Within r2SCAN+rVV10, Ca2CdO3 in Fddd is found to have a formation energy per atom of -2.6 eV atom⁻¹.
Within r2SCAN+rVV10, Zr2VW2ReO16 in P-1, No. 2 is found to have a formation energy per atom of -2.6 eV atom⁻¹.
Within r2SCAN, BaIr2In9 in P6/mmm is found to have a formation energy per atom of -0.4 eV atom⁻¹.
Cd7Te6S in R3m, No. 160 was studied in r2SCAN+rVV10, where its formation energy per atom equals -0.5 eV atom⁻¹.
Lu15Ti7WO39(OH) in P1, No. 1 was studied in r2SCANh, where its formation energy per atom equals -3.5 eV atom⁻¹.
Ag2HgSnTe4 in P-42m, No. 111 was studied in r2SCAN+rVV10, where its formation energy per atom equals -0.1 eV atom⁻¹.
Within r2SCAN, Zr7Sn2C6 in P-3m1, No. 164 is found to have a formation energy per atom of -0.9 eV atom⁻¹.
Within HSE06, La5Al3Ge3O18 in P-1, No. 2 is found to have a formation energy per atom of -2.9 eV atom⁻¹.
Within r2SCAN, CrZr6Br12 in R-3 is found to have a formation energy per atom of -1.4 eV atom⁻¹.
Within HSE06, Ge15Si2 in F-43m, No. 216 is found to have a formation energy per atom of 0.0 eV atom⁻¹.
W2SbAs3S4 in Pc, No. 7 was studied in HSE06+D3, where its formation energy per atom equals -0.5 eV atom⁻¹.
Within r2SCAN, Hf4Os7Ge6 in Im-3m, No. 229 is found to have a formation energy per atom of -0.5 eV atom⁻¹.
Sr3Th6Sn2Bi3Sb4 in P31m, No. 157 was studied in r2SCAN+rVV10, where its formation energy per atom equals -1.0 eV atom⁻¹.
Within r2SCAN+rVV10, HgNb6S14 in P1, No. 1 is found to have a formation energy per atom of -1.0 eV atom⁻¹.
Hf2MoAl3 in R-3m was studied in r2SCAN, where its formation energy per atom equals -0.5 eV atom⁻¹.
ThSe2 in Pnma, No. 62 was studied in r2SCAN+rVV10, where its formation energy per atom equals -2.0 eV atom⁻¹.
MgAgAs-type HoPdSb was studied in r2SCANh, where its formation energy per atom equals -1.3 eV atom⁻¹.
BeWO4 in F-43m, No. 216 was studied in r2SCAN, where its formation energy per atom equals -2.5 eV atom⁻¹.
Within HSE06+D3, B17AsN18 in P3m1, No. 156 is found to have a formation energy per atom of -1.2 eV atom⁻¹.
Ca15PbHfO3(SeO3)15 in P1, No. 1 was studied in PBEsol, where its formation energy per atom equals -2.0 eV atom⁻¹.
Within r2SCAN, Ba7V4O17 in R-3m, No. 166 is found to have a formation energy per atom of -3.0 eV atom⁻¹.
NiP in Pbca, No. 61 was studied in r2SCAN, where its formation energy per atom equals -0.5 eV atom⁻¹.
Within revTPSS, Mn2IrAg in P4/mmm, No. 123 is found to have a formation energy per atom of -0.1 eV atom⁻¹.
Within r2SCAN, Ga3P6N13 in R3m, No. 160 is found to have a formation energy per atom of -0.5 eV atom⁻¹.
La7Cu8RhO16 in P2/m, No. 10 was studied in r2SCANh, where its formation energy per atom equals -2.3 eV atom⁻¹.
Within r2SCAN+rVV10, Na2LuBiTe4 in P2/c, No. 13 is found to have a formation energy per atom of -1.1 eV atom⁻¹.
Within r2SCAN, Cs2WSiN4 in F-43m, No. 216 is found to have a formation energy per atom of -0.9 eV atom⁻¹.
Within r2SCAN, ilmenite NiTiO3 in R-3, No. 148 is found to have a formation energy per atom of -2.5 eV atom⁻¹. In experiments on it, the formation enthalpy is -287.35 kcal/mol (298 K).
LiNi16Si24Te8 in P-3m1 was studied in r2SCAN, where its formation energy per atom equals -0.3 eV atom⁻¹.
Within r2SCAN, La3S2F2 in R-3m, No. 166 is found to have a formation energy per atom of -3.0 eV atom⁻¹.
Within r2SCAN+rVV10, GaSn2Sb in I-42d is found to have a formation energy per atom of 0.0 eV atom⁻¹.
Within r2SCAN, Cs3Ta2As4O12I in R-3, No. 148 is found to have a formation energy per atom of -2.0 eV atom⁻¹.